Task: estimate the r2SCAN+rVV10 result for a (100)-oriented surface of C$_{2}$H$_{10}$CdCl$_{4}$N$_{2}$ (ethylenediammonium tetrachlorocadmate) (space group P2$_{1}$/c) (terminated by half a plane of Cd, with Cl beneath).
Answer: occupied surface-state energy referenced to the valence band top 0.12 eV and scalar surface stress ½ Tr f (positive if tensile) 0.2 N/m